HfMoSi4 (space group F222)
functional: MACE-MPA-0 (machine-learned potential)
volume: 14.9 Å³/atom

CaCu5-type LaCo5, -1.5% strain along [1-100], no Poisson relaxation
functional: PET-OMat-S (machine-learned potential)
energy relative to the unstrained cell: 1.351 meV/atom
uniaxial stress, positive in tension: -2.100 GPa